Calculations on CrB-type VB (space group Cmcm) (-1.6% uniaxial strain along [010]) with DFT (PBEsol) yield a density of states within about 0.2 eV of the Fermi energy of 0.293 states/eV per atom, a mean Fermi velocity ⟨vF⟩ of 3.995 10⁵ m/s, a strain energy of 4.778 meV per atom and an applied uniaxial stress (σ > 0 for tension) of -10.94 GPa.
Calculations on Ga4PAs2Sb (space group R3m) with r2SCAN meta-GGA yield a density ρ of 5.122 g cm⁻³, an average distance from each atom to its closest neighbor of 2.445 Å, a lattice parameter a of 4.052 Å, a lattice constant c of 39.77 Å and an average distance from the Ga site to its 4 nearest neighbors of 2.485 Å.